DFT results

With transition-state theory on r2SCAN+rVV10, we obtain for (cyclopentadienyl)indium adsorbed on a full inhibitor layer of (dimethylamino)trimethylsilane (bound by SiMe3(NMe2) + H* → SiC3H9* + C2H7N; 2.5 per nm²) on a-HfO₂ with a surface OH coverage of 6.7 per nm² (1.19 nm² periodic slab model) (remark: not checked against measurements; one patch of a glass that a learned potential made; with estimated vibrations) a Arrhenius activation energy of molecular desorption (250 °C) of 0.56 eV, a log10 of the prefactor of molecular desorption in s⁻¹ (250 °C) of 16.1, a log10 of the rate constant of molecular desorption in s⁻¹ (150 °C) of 9.4, a log10 of the rate constant of molecular desorption in s⁻¹ (250 °C) of 10.7 and a log10 of the rate constant of molecular desorption in s⁻¹ (350 °C) of 11.6.
Calculations on Si(NCO)4 adsorbed on a full inhibitor layer of (dimethylamino)trimethylsilane (bound by SiMe3(NMe2) + H* → SiC3H9* + C2H7N; 2.8 per nm²) on a-SiO₂ with a surface OH coverage of 4.1 per nm² (1.45 nm² periodic slab model) with transition-state theory on optB88-vdW//r2SCAN+rVV10 (remark: not checked against measurements; one patch of a glass that a learned potential made; the slab has a lower form; with estimated vibrations) yield a Arrhenius activation energy of molecular desorption (250 °C) of 0.86 eV, a log10 of the rate constant of molecular desorption in s⁻¹ (150 °C) of 7.5, a log10 of the rate constant of molecular desorption in s⁻¹ (250 °C) of 9.5 and a log10 of the rate constant of molecular desorption in s⁻¹ (350 °C) of 10.8.